Calculated properties

## MoPt<sub>5</sub> [P-62m], neutral V<sub>Pt</sub> defect (next to 3 Mo and 9 Pt), supercell of 36 atoms, under platinum-rich conditions
PBEsol results
ΔE<sub>f</sub>: 1.54 eV

## Fe<sub>4</sub>PtPd<sub>3</sub> [Cmmm]
r2SCAN+rVV10 results
DOS within ~0.4 eV of E<sub>F</sub>: 0.628 states/eV per atom
near-E<sub>F</sub> spin polarization: -60.55 %
maximum local spin moment: 3.275 μ_B

## TiCuAl [P-6m2], neutral Al<sub>Cu</sub> defect, supercell of 36 atoms
r2SCAN results
avg. 1NN radial relaxation around the defect (+ outward, − inward): 0.089 Å
largest host-atom relaxation distance: 0.089 Å

## (100) CaLa<sub>4</sub>N<sub>4</sub> surface [I4/m], film 8.2 angstroms in thickness
r2SCAN results
mean nearest-neighbour distance: 2.327 Å
distance between the top and bottom atomic planes of the slab: 7.301 Å
shortest interatomic distance: 2.202 Å

## Mo<sub>2</sub>Rh<sub>3</sub>Co<sub>3</sub> [P-6m2], neutral V<sub>Mo</sub> defect (site 2 of 2), 24-atom cell, μ<sub>i</sub> = μ<sub>i</sub>(pure element)
r2SCAN results
ΔE<sub>f</sub>: 2.09 eV

## Ta2CrC3 [P-3m1]
r2SCAN+rVV10 results
DOS within ~0.4 eV of E<sub>F</sub>: 0.286 states/eV per atom
near-E<sub>F</sub> spin polarization: 10.89 %
maximum local spin moment: 2.317 μ_B

## Y<sub>2</sub>HfRh<sub>2</sub> [P4/mbm]
r2SCAN results
computed bandgap: 0.00 eV

## BeZn3Se4 [I-42m], (100) surface, 11.0 Å film
r2SCAN results
ionization potential: 6.22 eV

## HfWO<sub>5</sub> [Pm]
PET-MAD-S 1.6 (machine-learned potential) results
volume per atom: 12.8 Å^3/atom

## CuF<sub>3</sub> [C2/m]
HISS results
maximum local spin moment: 1.334 μ_B

## Nb5Mo7Pt2Al2 [Pm], neutral Al vacancy (next to 7 Mo and 5 Nb), 32-atom cell, from the pure elements
PBEsol results
ΔE<sub>f</sub>: 4.16 eV

## MoCoPt14 [P4/mmm], neutral Mo-on-Pt antisite (site 5 of 5), 32-atom cell
r2SCAN+rVV10 results
DOS within ~0.4 eV of E<sub>F</sub>: 0.932 states/eV per atom
near-E<sub>F</sub> spin polarization: -3.35 %
total magnetic moment per cell: 6.881 μ_B
maximum local spin moment: 2.349 μ_B